Calculated properties

Fe2Pd5V (space group Pbam) by DFT-r2SCAN → cell volume per atom 14 Å³/atom
N3ScW (space group R3c) by DFT-r2SCAN → average volume of scandium atoms by Bader partitioning 8.9 Å3, average volume of tungsten atoms by Bader partitioning 10.0 Å3, average volume of nitrogen atoms by Bader partitioning 13.0 Å3
IrLaZn2 (space group Cmcm) by DFT-r2SCAN → ε′(633 nm) -2.0, Im(ε) at 633 nm 19
BeCs2Rb2Sb2 (space group R-3m) by DFT-HSE06 → calculated band gap 1.8 eV
Ac2PaRbS6 (space group R3) by r2SCAN+rVV10 → 4p orbital population per Rb atom (occupied states) 6.0, centre of gravity of the occupied Rb 4p states with respect to the top of the valence band -9.54 eV, 6d orbital population per Ac atom (occupied states) 1.7, 5f orbital population per Ac atom (occupied states) 0.5, centre of gravity of the occupied Ac 5f states with respect to the top of the valence band -2.20 eV, 6d orbital population per Pa atom (occupied states) 2.7
Cl3FH2Rb2 (space group Fmm2) by DFT-HSE06 → calculated band gap 6.2 eV
Ba3NpO9Ti2 (space group P-3m1) by r2SCAN+U → E_f -3.4 eV per atom
Nb5MnRu6 (space group Immm) by DFT-r2SCAN → average volume of niobium atoms by Bader partitioning 13.1 Å3, average volume of manganese atoms by Bader partitioning 11.1 Å3, average volume of ruthenium atoms by Bader partitioning 18.2 Å3